- amorphous InGaZnO₄ cooled from the melt at 270 K/ps, O atom (bonded to 2 Ga and 1 Zn; 3.56 Å from the defect) at interstitial H (charge -1; as H on metal; nearest metals Zn at 1.7 Å, In at 1.9 Å, Zn at 2.6 Å, Ga at 2.8 Å and Ga at 3.0 Å): r²SCAN (remark: such values missed their lab check; a learned potential made the glass; usually not the lowest form at this charge) ¹⁷O quadrupolar coupling constant C_Q 5.89 MHz, EFG tensor asymmetry 0.68
- a-InZnO (In:Zn = 5:1), O atom (bonded to 4 In; 2.96 Å from the defect) at an O vacancy holding two H (charge 0; as two H on metals; the missing O was bonded to 4 In and 1 Zn; nearest metals Zn at 1.7 Å, In at 2.4 Å, In at 2.6 Å, In at 2.7 Å and In at 2.7 Å): HSE06 on r2SCAN geometries (remark: such values missed their lab check; a learned potential made the glass) ¹⁷O quadrupolar coupling constant C_Q -1.96 MHz
- non-crystalline In–Ga–Zn oxide with [In]:[Ga]:[Zn] = 1:3:6, O atom (bonded to 1 Ga and 3 Zn; 3.30 Å from the defect) at interstitial H (charge +1; as a hydroxyl; nearest metals Zn at 2.4 Å, Ga at 2.5 Å, Zn at 2.6 Å, Zn at 2.8 Å and Zn at 2.9 Å): LAK on r2SCAN geometries (remark: such values missed their lab check; a learned potential made the glass) ¹⁷O quadrupolar coupling constant C_Q 2.43 MHz
- non-crystalline In–Ga–Zn oxide with [In]:[Ga]:[Zn] = 3:1:2, O atom (bonded to 3 In; 3.24 Å from the defect) at an O vacancy holding one H (charge +1; as H on metal; the missing O was bonded to 2 In and 2 Zn; nearest metals Zn at 1.9 Å, In at 2.1 Å, In at 2.9 Å, Zn at 3.1 Å and Ga at 3.1 Å): HSE06 on r2SCAN geometries (remark: such values missed their lab check; a learned potential made the glass) ¹⁷O quadrupolar coupling constant C_Q 4.69 MHz
- non-crystalline In–Ga–Zn oxide with [In]:[Ga]:[Zn] = 2:1:3, O atom (bonded to 3 In and 1 Zn; 2.76 Å from the defect) at an O vacancy (charge 0; the missing O was bonded to 2 In and 1 Zn; nearest metals Zn at 1.7 Å, In at 1.9 Å, In at 2.1 Å, In at 3.3 Å and Zn at 3.5 Å): r²SCAN (remark: such values missed their lab check; a learned potential made the glass; it may ionize in a larger cell) ¹⁷O quadrupolar coupling constant C_Q 2.21 MHz, EFG tensor asymmetry 0.44
- amorphous In-Ga oxide (In:Ga = 1:5), O atom (bonded to 3 Ga; 2.53 Å from the defect) at an O vacancy holding two H (charge 0; as two H on metals; the missing O was bonded to 3 Ga; nearest metals Ga at 2.0 Å, Ga at 2.0 Å, Ga at 2.5 Å, Ga at 3.2 Å and Ga at 3.6 Å): r²SCAN (remark: such values missed their lab check; a learned potential made the glass) ¹⁷O quadrupolar coupling constant C_Q 5.37 MHz, EFG tensor asymmetry 0.38
- non-crystalline In–Ga–Zn oxide with [In]:[Ga]:[Zn] = 1:2:1, O atom (bonded to 2 In and 1 Ga at 1.84 to 2.26 Å), defect-free, quenched sample 2: LAK on r2SCAN geometries (remark: such values missed their lab check; a learned potential made the glass; the sign means little, as η is near 1) ¹⁷O quadrupolar coupling constant C_Q -3.70 MHz
- non-crystalline In–Ga–Zn oxide with [In]:[Ga]:[Zn] = 2:1:1, O atom (bonded to 3 In; 2.71 Å from the defect) at an O vacancy holding one H (charge -1; as H on metal; the missing O was bonded to 2 In and 2 Zn; nearest metals Zn at 1.5 Å, Zn at 2.1 Å, In at 2.5 Å, In at 2.5 Å and In at 2.9 Å): HSE06 on r2SCAN geometries (remark: such values missed their lab check; a learned potential made the glass; it may ionize in a larger cell; metals trap two of the electrons, and in HSE06 such forms are almost never as stable as charge +1; includes a lasting rearrangement of the glass) ¹⁷O quadrupolar coupling constant C_Q 5.38 MHz
- non-crystalline In–Ga–Zn oxide with [In]:[Ga]:[Zn] = 5:1:6, O atom (bonded to 2 In and 2 Zn; 3.12 Å from the defect) at an O vacancy (charge +2; the missing O was bonded to 1 In and 3 Zn; nearest metals Zn at 1.8 Å, Zn at 2.4 Å, Zn at 2.5 Å, Zn at 2.9 Å and In at 3.2 Å): HSE06 on r2SCAN geometries (remark: such values missed their lab check; a learned potential made the glass) ¹⁷O quadrupolar coupling constant C_Q -2.16 MHz
- non-crystalline In–Ga–Zn oxide with [In]:[Ga]:[Zn] = 2:2:1, O atom (bonded to 2 Ga and 1 Zn; 3.91 Å from the defect) at interstitial H (charge +1; as a hydroxyl; nearest metals Zn at 2.3 Å, In at 2.5 Å, Zn at 2.6 Å, In at 2.6 Å and In at 2.8 Å): HSE06 on r2SCAN geometries (remark: such values missed their lab check; a learned potential made the glass) ¹⁷O quadrupolar coupling constant C_Q 6.36 MHz
- non-crystalline In₂O₃, O atom (bonded to 3 In; 3.93 Å from the defect) at an O vacancy holding two H (charge +2; as one H on metal and a hydroxyl; the missing O was bonded to 4 In; nearest metals In at 2.1 Å, In at 2.5 Å, In at 2.8 Å, In at 2.9 Å and In at 3.5 Å): LAK on r2SCAN geometries (remark: such values missed their lab check; a learned potential made the glass) ¹⁷O quadrupolar coupling constant C_Q 4.37 MHz